DFT results

Crystal	Space group	System	Functional	Remark	Result
GaBiBa2O5	P21	-	r²SCAN+U	-	calculated energy gap 3.18 eV
ZrCa2O3	P4/mmm	-	r2SCAN	-	mass per unit volume 3.80 g/cm3; energy above the convex hull of competing phases 188 meV/atom; cohesive energy (E_coh) 6.00 eV atom⁻¹; DOS at E_F 0.20 per eV per atom
BaAu2NbS4	P21	-	r2SCAN	-	mass per unit volume 6.30 g/cm3; energy above the convex hull of competing phases 42 meV/atom; cohesive energy (E_coh) 4.50 eV atom⁻¹; DOS at E_F 0.33 per eV per atom
BiCuK2	Cmcm	-	HSE06	-	calculated direct band gap 1.61 eV; calculated SOC-corrected band gap 1.24 eV
Pb2HfO4	Pbam	-	r²SCAN+rVV10	-	E_f -2.35 eV atom⁻¹
PbFe5Y12	Immm	(100) facet	LDA	-	electron work function 3.02 eV
MoNbBaKO6	P-43m	double counting: following, bands: r2scan, kelvin: 600	r²SCAN+DMFT at 600 K	-	relative DMFT spectral weight of the magnetic ions at the poorer gap edge (taken as 0 for no gap or a gap set by a wide band) 0.00 %
Sc2MnBaS5	Pbam	-	r2SCAN	-	calculated energy gap 1.55 eV
Rb3PdO2	P41212	-	r2SCAN	the magnetic order is undecided	maximum atomic magnetic moment μ_max 0.46 μB; μ_0M_s 0.08 T; min(E_non-FM) − E_FM 0.0 meV per magnetic atom
VNb6Ge	Pm-3	-	r2SCAN	-	E_f -0.19 eV atom⁻¹
LiBe2H3(BH4)2	I-4	(101) surface	r2SCAN	-	surface energy γ 0.07 J/m2
NbScOSe3	P42/mmc	-	r²SCAN+rVV10	-	mean atomic volume 21.6 A^3/atom
Hf4PtSi5	Pmmn	-	r2SCAN	-	E_f -0.82 eV atom⁻¹
BiBeP	Pbcm	-	r²SCAN+rVV10	-	mean atomic volume 23.0 A^3/atom
Fe2PdS4	P21/c	-	HSE06+D3	-	net spin moment 0.00 μB/atom
CaFe2ScN3	P42/mmc	-	r2SCAN	-	E_f -0.95 eV atom⁻¹
Zn2CO3S	P2	-	r²SCAN+rVV10	-	net spin moment 0.00 μB/atom
MoSnSe5	P1	-	r²SCAN+rVV10	-	E_f -0.48 eV atom⁻¹
VCeO4	P21/c	-	r2SCAN	-	shear modulus μ 45 GPa; Young's modulus 117 GPa
Ir3O5	Pmmm	-	r2SCAN	-	mean atomic volume 13.7 A^3/atom
FeSc2AlO6	P31m	-	r²SCAN+U	-	net spin moment 0.00 μB/atom
RhAg2SiSe5	C2/m	-	HSE06+D3	-	E_f -0.40 eV atom⁻¹
tetragonal Lu2Ge2O7	-	-	r2SCAN	-	net spin moment 0.00 μB/atom
Be4CuO5	Imma	-	HSE06	-	mass per unit volume 4.01 g/cm3; energy above the convex hull of competing phases 42 meV/atom
Sr2CuNiCoFeN4	P21/m	-	r2SCAN	-	calculated energy gap 0.14 eV
KLaNiN2	Pnma	-	r2SCAN	-	mean atomic volume 19.0 A^3/atom
Sc2Te2S	C2/c	-	r²SCAN+rVV10	-	mass per unit volume 4.71 g/cm3; energy above the convex hull of competing phases 18 meV/atom; cohesive energy (E_coh) 4.98 eV atom⁻¹
Co2Au2Se5	C2/m	-	r²SCAN+rVV10	-	E_f -0.17 eV atom⁻¹
Mn2PN3	Cmc21	-	r2SCAN	-	shear modulus μ 69 GPa; Young's modulus 183 GPa
Mo7Si3	P2/m	no spin	r2SCAN	-	E_f -0.25 eV atom⁻¹
Zn2GaO6N	P-1	-	r²SCAN+rVV10	-	mean atomic volume 11.8 A^3/atom
Ta2CoO7	C2/m	-	HSE06+D3	the magnetic order is undecided	maximum atomic magnetic moment μ_max 0.85 μB; μ_0M_s 0.00 T; min(E_non-FM) − E_FM 0.0 meV per magnetic atom